Si(111), with one H on each top Si atom, then modified (added HCl: 3.5 per nm²), recoil ejection of Cl from the surface, kick along the outward normal to the Cl atom, which has 1 Cl-Si bond to the surface and is outermost, 1.15 nm² cell at 0 K / r2SCAN molecular dynamics (remark: this method missed its lab check on differences between elements' cohesive energies; from the kinematics of one elastic head-on hit from behind, so not a sputtering threshold) / minimum He ion energy needed to transfer the threshold recoil energy 11.2 eV / minimum Ne ion energy needed to transfer the threshold recoil energy 4.40 eV / minimum Ar ion energy needed to transfer the threshold recoil energy 4.08 eV / minimum Kr ion energy needed to transfer the threshold recoil energy 4.87 eV / minimum Xe ion energy needed to transfer the threshold recoil energy 6.08 eV / minimum electron kinetic energy needed to reach the recoil threshold 62.0 keV
S/Mo(110) at a coverage of 4.8 atoms/nm², recoil ejection of Mo from the surface, Mo kicked along the outward surface normal, bonded to the surface by 10 Mo-Mo and 1 Mo-S bonds, 1.83 Å beneath the topmost atom, 0.84 nm² supercell, T = 0 K / r2SCAN molecular dynamics (remark: this method missed its lab check on differences between elements' cohesive energies; it probably has to squeeze past another atom; from the kinematics of one elastic head-on hit from behind, so not a sputtering threshold) / minimum He ion energy needed to transfer the threshold recoil energy 49.2 eV / minimum Ne ion energy needed to transfer the threshold recoil energy 13.2 eV / minimum Ar ion energy needed to transfer the threshold recoil energy 9.11 eV / minimum Kr ion energy needed to transfer the threshold recoil energy 7.60 eV / minimum Xe ion energy needed to transfer the threshold recoil energy 7.75 eV / minimum electron kinetic energy needed to reach the recoil threshold 263 keV
initially bare TiN(100), then modified (N replaced by 2 O: 11.2 per nm²), recoil ejection of O from the surface, kick along the outward normal to the O atom, which has 2 O-Ti bonds to the surface and lies 0.08 Å below the highest atom, 0.71 nm² cell at 0 K / r2SCAN molecular dynamics (remark: not checked against measurements; from the kinematics of one elastic head-on hit from behind, so not a sputtering threshold) / minimum He ion energy needed to transfer the threshold recoil energy 17.2 eV / minimum Ne ion energy needed to transfer the threshold recoil energy 11.2 eV / minimum Ar ion energy needed to transfer the threshold recoil energy 13.5 eV / minimum Kr ion energy needed to transfer the threshold recoil energy 20.5 eV / minimum Xe ion energy needed to transfer the threshold recoil energy 28.4 eV / minimum electron kinetic energy needed to reach the recoil threshold 74.8 keV
initially bare cubic TaN(100), then modified (added O: 1.3 per nm²), recoil ejection of O from the surface, outermost O atom with 1 O-Ta bond to the surface, recoil along the outward surface normal, 0.77 nm² cell, 0 K / r2SCAN molecular dynamics (remark: not checked against measurements; from the kinematics of one elastic head-on hit from behind, so not a sputtering threshold) / minimum He ion energy needed to transfer the threshold recoil energy 14.1 eV / minimum Ne ion energy needed to transfer the threshold recoil energy 9.14 eV / minimum Ar ion energy needed to transfer the threshold recoil energy 11.0 eV / minimum Kr ion energy needed to transfer the threshold recoil energy 16.7 eV / minimum Xe ion energy needed to transfer the threshold recoil energy 23.3 eV / minimum electron kinetic energy needed to reach the recoil threshold 62.0 keV